Computed values

When CaZn2Si2 (I4/mmm, No. 139) (r2SCAN structure) is calculated with LAK + Boltzmann transport with a constant mean free path (remark: not checked against measurements), the three-axis-averaged transverse orbital Δρ/ρ(0) at Bℓ = 100 T nm (ℓ the mean free path) is 3.1 %, the three-axis-averaged transverse orbital Δρ/ρ(0) at Bℓ = 1000 T nm (ℓ the mean free path) is 71 %, the ordinary (orbital) longitudinal magnetoresistance averaged over three axes at a field–mean-free-path product of 100 T nm is 1.7 % and the ordinary (orbital) longitudinal magnetoresistance averaged over three axes at a field–mean-free-path product of 1000 T nm is 24 %.
We ran r2SCAN+rVV10 on the reaction F* + RuO4 → RuO4F* (bound by one of its O in the place of that F) on amorphous HfO2 bearing 6.7 fluorine atoms per square nanometer (1.19 nm² cell) (remark: one patch of a glass that a learned potential made; the slab has a lower form) and found that its q_B(reacting Hf, TS) from Bader charge analysis is 2.79 e, its q_B(reacting F, TS) from Bader charge analysis is -0.77 e, its q_B(reacting Ru, TS) from Bader charge analysis is 2.48 e and its q_B(reacting O, TS) from Bader charge analysis is -0.88 e.
We ran r2SCAN+rVV10 on lanthanum-doped AlN, rocksalt phase, doping level 8.33% of cation sites (stress-free, one quasi-random Al44La4N48 cell) (remark: not checked against measurements) and found that its lattice parameter a is 4.216 angstrom.
When the reaction Cu(PMe3)* + PMe3(g) → Cu(PMe3)2* at a top Cu atom (originally bonded to 4 Cl) on CuCl2(001) surface (1.67 nm² cell) is calculated with r2SCAN+rVV10 (remark: not checked against measurements; a lower magnetic state may exist; a state may be metastable; a structure isn't fully relaxed; another spin state is close in energy; includes a change of distant moments; its electronic state is in doubt), the reaction energy of the ligand's uptake is -0.90 eV.
When the reaction CH2CH* → C2H2* + H* on Ir(111) is calculated with optB88-vdW//rev-vdW-DF2 (remark: not checked against measurements), the reaction energy relative to isolated adsorbed species, without coadsorbate interactions is -0.29 eV.
We ran HSE on O at an interstitial site in amorphous In-Ga-Zn oxide (In:Ga:Zn = 10:1:1 at. ratio) (remark: a learned potential made the glass; not checked against measurements, and a related check on crystals missed) and found that its standard deviation of the ε(0/-2) transition level across defect sites is 0.17 eV and its σ[ε(0/-2) − E_V] over sites is 0.16 eV.
We ran r2SCAN+rVV10 on the reaction N-H* + MoO2Cl2 → N-MoO2Cl* + HCl at a full inhibitor layer of butylamine (bound by BuNH2 → C4H11N*; 1.7 per nm²) on amorphous Si3N4 with 4.3 NH2 and 4.3 NH per nm² (1.16 nm² cell) (remark: an unconfirmed saddle; one patch of a glass that a learned potential made; the slab has a lower form) and found that its q_B(reacting N, TS) from Bader charge analysis is -1.49 e, its q_B(reacting H, TS) from Bader charge analysis is 0.41 e, its q_B(reacting Mo, TS) from Bader charge analysis is 2.52 e and its q_B(reacting Cl, TS) from Bader charge analysis is -0.72 e.
When the CC(CF3)O adsorbate on Ru(0001) is calculated with rev-vdW-DF2, the d_min(C–Ru), adsorbate C to surface Ru is 2.01 angstrom, the d_min(O–Ru), adsorbate O to surface Ru is 2.07 angstrom, the longest intra-adsorbate C-C bond length is 1.52 angstrom, the length of the C–O bond in the adsorbed state is 1.35 angstrom and the largest C-F bond length inside the adsorbate is 1.36 angstrom.
We ran r2SCAN+rVV10 on a supported Nb_4 cluster on a single layer of WSe2 (lowest form found, unreacted with the surface) (remark: this method missed its lab check) and found that its binding energy per atom relative to isolated adatoms (positive = bound) is 2.06 eV, its E_detach (one atom to an isolated adatom) is 3.08 eV, its energy per atom relative to the bulk metal is 3.01 eV, its cluster binding energy per atom with respect to atoms in vacuum (> 0 if bound) is 3.75 eV and its reaction energy for dissociation into adsorbed fragments of 2 and 2 atoms is 4.29 eV.
We ran RPBE on cobalt at the coincidence-lattice interface of rhodium (111) with the titanium-terminated (111) face of TiN (one solute atom per 1.00 nm², matched at 16:13 surface cells, rotated by 13.9°, TiN strained by -0.4% and -0.4%) (remark: the same calculation in r2SCAN missed its lab check; an idealized interface, with no sites tried inside the TiN; the conductor would break within itself first) and found that its effect of solute on work of separation, per solute atom, Rice-Wang (positive = cohesion-enhancing, negative = embrittling), TiN-side fracture surface carrying the solute is 0.31 eV.
When MgO (Fm-3m) (in shear on (111) along [11-2], other stresses relaxed) is calculated with r²SCAN (remark: past the first instability in r2SCAN), the relative volume change at 21% shear strain is 5.6 %, the relative volume change at 24.5% shear strain is 7.6 %, the relative volume change at 28% shear strain is 9.7 %, the relative volume change at 31.5% shear strain is 12.2 %, the relative volume change at 35% shear strain is 14.7 % and the relative volume change at 38.5% shear strain is 17.5 %.
When the reaction Al(C2H5)2* + F* → Al vacancy + AlF(C2H5)2(g) at a top Al atom (originally bonded to 4 F and 2 O) on a-AlOF (in a rebuilt form of the surface, 1.39 nm² cell) is calculated with HSE06-D3(BJ)//r2SCAN+rVV10 (remark: not checked against measurements; a state may be metastable; one site of one small amorphous model), the desorption energy of the etching product is 4.20 eV.